formula, case, theory, remark, "ΔE, separated reactants → adsorbed products [eV]"
pristine TiN(100), "reaction [CH2O3S]H* + RuO4 → [CH2O3S]ORuO2(OH)* at a full inhibitor layer of methanesulfonic acid (bound by MeSO3H → CH3SO3* + ½ H2; 5.6 per nm²), simulation cell cross-section 1.78 nm²", optB88-vdW//r2SCAN+rVV10, not checked against measurements, -0.78